Simulation summary

Q: What does rev-vdW-DF2 give for the band of the bend of NH bonded to two Si (the higher in wavenumber of 2 such; 2 modes per cell) at the reacting site before the step N-H* + MoF6 → N-MoF5* + HF on NH2/NH-terminated β-Si3N4(0001) (6.0 NH2 nm⁻², 6.0 NH nm⁻²) (cell area 1.5 nm²) (remark: not checked against measurements)?
A: The infrared intensity (per cell, field normal to the surface) is 21 km/mol.

Q: What does r2SCAN+rVV10//rev-vdW-DF2 give for the reaction Ru(CH2CHCHCH2)(PhEt)(g) + 14/5 N2H4(g) → Ru(s) + 4/5 PhEt(g) + 28/5 HCN(g) + 34/5 H2(g) (PhEt: ethylbenzene) (remark: this method missed its lab check, putting depositions too far uphill)?
A: The electronic reaction energy is 6.59 eV, the reaction free energy with each gas at 1 bar (200 °C) is -1.60 eV, the reaction free energy with each gas at 1 bar (300 °C) is -2.92 eV and the reaction free energy with each gas at 1 bar (400 °C) is -4.27 eV.

Q: What does r2SCAN+rVV10 give for one Ti atom on unsupported 1H-MoS2 monolayer at 6% biaxial tensile strain with a closest pair of S vacancies split between the two faces (adsorption site, 79-atom periodic sheet)?
A: The highest filled level relative to the vacuum (on the atom's side) is -5.58 eV and the lowest empty level relative to the vacuum (on the atom's side) is -5.06 eV.

Q: What does r2SCAN-D4//PBE0-D3(BJ) give for the gas-phase reaction SiH3(OtBu) → SiH2 + tBuOH (remark: not checked against measurements)?
A: The reaction enthalpy at 298 K is 328.0 kJ/mol.

Task: estimate the DFT (r2SCAN) result for the hcp Ru(0001) / 1 atomic plane of bcc Mo(110) / hcp Ru(0001) junction (layers named in order from the bottom, domain matching 15:14:15 in surface cells, strain within 1.8%, close-packed rows offset in azimuth by 11° then 11° relative to the preceding layer) (remark: an idealized interface; a layer is distorted or partly rebuilt).
Answer: interlayer spacing (between the Mo and the upper Ru) 2.22 Å and shortest Mo-Ru distance (between the Mo and the upper Ru) 2.66 Å

Q: What does HSE06-D3(BJ)//r2SCAN+rVV10 give for the etch step *Ga + *OH + HF(g) + HF(g) → *Ga-F + HF(g) + H2O(g) (HF turning OH into H2O, with a second HF as the proton's relay, with its F going to Ga) on OH-covered amorphous InGaZnO4 (6.9 nm⁻²) (1.16 nm² surface cell) (remark: not checked against measurements; a barrierless path may exist; a higher saddle may lie on the way; one patch of a glass that a learned potential made; the saddle covers only a later part of the step; the surface is metastable, as it has a lower form)?
A: The activation barrier (from the start of the path) is 0.09 eV, the transition-state energy (relative to the separated reactants) is -1.60 eV and the overall barrier (largest rise from any state to a later one, desorption included) is 1.36 eV.

Q: What does DD-PBE0 give for the self-trapped-hole peroxide state (q = +2) in a-In-Ga-Zn-O with In:Ga:Zn = 2:1:2 (Fermi level at the conduction band minimum, against the perfect film) (remark: a learned potential made the glass; not checked against measurements, and a related check on crystals missed)?
A: The standard deviation over sites at the top of the valence band of the formation energy (charge +2) is 0.55 eV.

Task: estimate the r2SCAN+rVV10 result for calcium and hafnium co-doped zinc blende AlN, 25 at.% Ca and 25 at.% Hf on the cation sublattice (fully relaxed, single Al24Ca12Hf12N48 SQS).
Answer: effective coordination number of Al 3.9, mean bond length of Al 1.922 Å, effective coordination number of Hf 3.9, mean bond length of Hf 2.050 Å, effective coordination number of Ca 3.9 and mean bond length of Ca 2.294 Å